Computed values

Formula	Symmetry	Case	Theory	Remark	Result
α-cristobalite SiO2(101) with 4.9 Cl per nm²	-	(dimethylamino)trimethylsilane adsorbed, 1.63 nm² cell	HSE06-D3(BJ)//r²SCAN+rVV10	not checked against measurements	non-dissociative adsorption energy (negative if bound) -0.48 eV
polar Pca2₁ HfO2 containing Al on 6.25% of cation sites together with compensating O-site vacancies on 1.56% of O sites	-	film orientation (001), biaxial strain -1%, one Hf30Al2O63 SQS, switching path: uniform, via Pbcm, oxygen through the cation planes	PBEsol	the same calculation in r2SCAN+rVV10 missed its lab check; real films switch at far lower fields	intrinsic coercive field from the maximum slope of the switching path, forward 18.8 MV/cm; E_c (intrinsic, max. path slope, backward) 15.6 MV/cm
Cu(111) (clean surface)	-	reaction OctPO3H2 → C8H18O3P* + H* (by C-H scission; OctPO3H2 = octylphosphonic acid), simulation cell cross-section 1.48 nm²	optB88-vdW//r²SCAN+rVV10	not checked against measurements	ΔE_rxn (separated reactants → adsorbed products) -0.48 eV
the reaction WOF3* → WF3* + O* on Si-terminated tetragonal WSi2(112)	-	-	RPBE//rev-vdW-DF2	this method puts whole depositions too far uphill; the surface itself rearranges	ΔE_r (each adsorbed species calculated separately) 0.77 eV
monoclinic HfO2	P21/c	Sc on Hf's site next to Si on Hf's site, charge -1, C1 symmetry	r2SCAN	-	average distance between the defect Si atom and 3 neighboring O atoms 1.665 Å; total spin moment m_spin 0 Bohr magnetons
gaseous GeMe3(NC4H8)	-	name: trimethyl(pyrrolidino)germane	ωB97X-D3(BJ)	-	ZPVE 6.270 eV
RhAl	#221	suspended (110)-oriented film, 2.95 nm in thickness,, 14-layer slab	PBEsol on rescaled r²SCAN geometries	not checked against measurements	formation energy per atom relative to the parent bulk crystal at 0 K 0.112 eV per atom; excess energy normalized by the nominal surface area at 0 K 2.01 J/m^2
amorphous InGaZnO_x (In/Ga/Zn molar ratio 3/2/1)	-	O atom (bonded to 2 In, 1 Ga and 1 Zn; 3.71 Å from the defect) at interstitial H (charge -1; as a hydroxyl; nearest metals Zn at 2.5 Å, Ga at 2.5 Å, In at 2.7 Å, In at 2.8 Å and Ga at 3.0 Å)	r2SCAN	not checked against measurements; a learned potential made the glass; metals trap two of the electrons, and in HSE06 such forms are almost never as stable as charge +1; without the cell's charged background, about 0.2 eV higher per unit of positive charge; with the core hole its sign may differ	ΔE_B(O 1s, initial state) with respect to the pristine-film O average -0.45 eV; O 1s BE shift (initial state only, same atom, defective minus pristine) -0.15 eV
FeSi-type RuSi	-	carbon interstitial defect (C_{i})	DD-RSH-CAM	an unsure finite-size correction; a lower state may be missing; spin-orbit coupling matters here, and is left out; a charge may not be stable; this method missed its lab check	E(2+/0) - E_VBM 0.09 eV; E_CBM - E(2+/0) 0.37 eV
amorphous In-Ga-Zn oxide (In:Ga:Zn = 5:1:6)	-	O atom (of those within 4 Å) whose 1s level changes most at an O vacancy (charge 0)	LAK with a full core hole on r²SCAN geometries	such values missed their lab check; a learned potential made the glass; some sites may ionize in a larger cell; some sites include a lasting rearrangement of the glass	15-site average of the O K-shell photoabsorption threshold E_th (0.25 Mb crossing, 1 eV smearing, calibrated to the experimental ZnO peak position) 531.55 eV; minimum O K-edge absorption onset over 15 sites (cross-section threshold 0.25 Mb, 1 eV broadening, calibrated to the measured ZnO peak) 530.72 eV; max E_onset of the O K edge (15 sites, σ_abs = 0.25 Mb, broadening 1 eV, aligned to exp. ZnO peak) 532.51 eV; O K-edge NEXAFS onset scatter (1σ, N = 15 sites) 0.53 eV; normalized first moment of the O K-edge absorption spectrum over 528–548 eV (1 eV broadening, calibrated to the measured ZnO peak, 15-site average) 538.36 eV; minimum over 15 sites of the intensity-weighted mean energy of the O K-edge absorption in the 528–548 eV range, with 1 eV broadening and calibration to the measured ZnO peak 537.86 eV
Mo3Al	Pm-3n	(210) surface, outer planes as cut: Mo/Al/Mo/AlMo4 at depths of 0.0/0.6/1.1/1.7 Å	r²SCAN+rVV10//rev-vdW-DF2	not checked against measurements	WF 3.96 eV
TiSi2(001) (Strukturbericht C54, clean surface)	-	surface Ti atom (bonded to H and 7 Si, and to C and Ga of the adsorbate; level with the adsorbate-free surface's top heavy atom) beside reacted GaEt3 (split into C4H10Ga (on Si and Ti) and C2H5 (on Si and Ti)), adsorbed at an areal density of 0.64/nm²	PBEsol ΔSCF on r²SCAN+rVV10 geometries	its lab check passed, but had no case like this; the thin slab distorts; the surface is metastable, as it has a lower form; other products may be lower	Ti 2p3/2 binding energy shift relative to the substrate peak 0.45 eV
elementary step *HF → *F + *H on the Si-terminated (111) surface of NiSi2	-	-	harmonic transition-state theory on rev-vdW-DF2	this method missed its lab check on barriers	log10 of the forward rate coefficient in s⁻¹ at 200 °C 8.0; log10 of the forward rate coefficient in s⁻¹ at 300 °C 8.6; log10 of the forward rate coefficient in s⁻¹ at 400 °C 9.0; lg(k_rev/s⁻¹) at 300 °C, site-normalised, unit coverages -4.3; base-10 logarithm of the reactive sticking coefficient at 300 °C -3.6
gas-phase reaction ZnCl2(NHMe2) → ZnCl2 + HNMe2	-	-	r²SCAN-D4//PBE0-D3(BJ)	not checked against measurements	bond strength as the dissociation enthalpy at T = 298 K 104.1 kJ/mol
Si(Hf) substitutional point defect at the 180° domain wall with (110) wall plane in FE orthorhombic Pca2_1 Hf0.5Zr0.5O2	-	with the tetragonal pattern reversed and the polar layers in register, cations ordered in planes that alternate along c, charge 0, defect at (0, 0, 0) of the non-polar parent's cell, one defect per 74 Å² of wall	HSE06 on r²SCAN+rVV10 geometries	not checked against measurements; the wall is held partway through a step, so it depends on the defects' spacing	binding energy between defect and domain wall, E_b > 0 for attraction 0.432 eV
low-density amorphous InGaZnO4 (5.24 g/cm³)	-	Zn atom (bonded to 4 O; 2.96 Å from the defect) at interstitial H (charge -1; as H on metal; nearest metals Ga at 1.5 Å, Ga at 2.8 Å, Zn at 3.0 Å, Ga at 3.1 Å and Zn at 3.7 Å)	HSE06 on r²SCAN geometries	such values missed their lab check; a learned potential made the glass; usually not the lowest form at this charge	⁶⁷Zn quadrupolar coupling constant C_Q 32.8 MHz